[ωB97X-D3(BJ)] intermediate in the gas-phase formation of TaH2(CH3)3 and BH2Cl from TaH(CH3)3Cl and BH3 via ligand exchange, spin singlet, original and newly formed bonds coexisting: r(B–Cl) for the bond made in the reaction = 1.89 Å, Mayer bond order (MBO) of the B–Cl bond created during the reaction = 0.87
[ωB97X-D3(BJ)] intermediate in the gas-phase formation of TaH2Cl3 and BH2Cl from TaHCl4 and BH3 via ligand exchange, spin singlet, original and newly formed bonds coexisting: r(B–Cl) for the bond made in the reaction = 1.85 Å, Mayer bond order (MBO) of the B–Cl bond created during the reaction = 0.93
[ωB97X-D3(BJ)] the reactant complex of the gas-phase ligand exchange MoH(O)2Cl + BH3 → MoH2(O)2 + BH2Cl, singlet: r(B–Cl) for the bond made in the reaction = 4.17 Å, Mayer bond order (MBO) of the B–Cl bond created during the reaction = 0.00
[ωB97X-D3(BJ)] transition state for the gas-phase protolysis reaction BCl3 + CH3CH2OH → BCl2OCH2CH3 + HCl, singlet pathway: r_B–Cl (breaking bond) = 2.33 Å, breaking-bond B-Cl MBO = 0.55, r_H–O (breaking bond) = 1.20 Å, breaking-bond H-O MBO = 0.41, B-O distance (forming bond) = 1.47 Å, MBO of the forming B–O bond = 0.96
[ωB97X-D3(BJ)] the product complex of the gas-phase ligand exchange MoCp2Cl2 + BH3 → MoHCp2Cl + BH2Cl, singlet: r(B–Cl) for the bond made in the reaction = 1.85 Å, Mayer bond order (MBO) of the B–Cl bond created during the reaction = 1.01